Calculated properties

formula  symmetry  case  functional  remark  result
CuPdAs  #216  -  r2SCAN+rVV10  -  E$_{form}$ -0.10 eV/atom
Sr$_2$SnGaSi  #6  -  DFT-r2SCAN  -  crystallographic density D$_x$ 4.682 g cm⁻³; average nearest-neighbor distance 2.881 Å; cell parameter a 4.051 Å; unit-cell parameter b 4.697 Å; c lattice constant 7.573 Å; lattice angle β of the conventional cell 105.4 deg
Cu$_6$ZnGe  #187  -  DFT-r2SCAN  -  cell volume per atom 12.1 Å^3/atom
YO  P63/mmc  -  DFT-PBEsol  -  resistivity ρ at 300 K 21.8 uOhm cm
InAl$_5$As$_4$Sb$_2$  #156  -  DFT-HSE06  -  calculated E$_g$ (direct) 0.254 eV
CdTa2O6  Imm2  on the lattice of ZnTa2O6  DFT-r2SCAN  -  ε(0) 54.7
Zr$_2$AuCu  #65  -  DFT-HSE06  -  calculated bandgap energy 0.00 eV
CoSi  #62  under biaxial strain of -2.4% in the (001) plane  GFN1-xTB (tight binding)  doubtful: it relaxed to a cell whose proportions differ from the given one's by over 8%  cell volume per atom 12.3 Å^3/atom
RuPt$_2$AgAl$_2$  #115  -  DFT-PBEsol  -  E$_{form}$ -0.15 eV/atom
ordered Zr$_2$Si$_{0.5}$Sn$_{0.5}$  #97  -  DFT-r2SCAN  -  cell volume per atom 21.2 Å^3/atom
TaPSe  Immm  -  TPSS  -  density of states within about 0.4 eV of the Fermi energy 0.395 states/eV per atom
CdSiN$_2$  #122  -  DFT-r2SCAN  -  wavenumber of the lowest-lying optical phonon at the Brillouin zone centre (negative if imaginary) 126.5 1/cm; lattice thermal conductivity at 300 K, averaged over x, y and z 24.95 W m-1 K-1; lattice thermal conductivity perpendicular to the c axis at 300 K 25.58 W m-1 K-1; lattice thermal conductivity κ$_L$ along c at 300 K 23.69 W m-1 K-1; mean κ$_{lat}$ of the monoisotopic crystal at T = 300 K 26.42 W m-1 K-1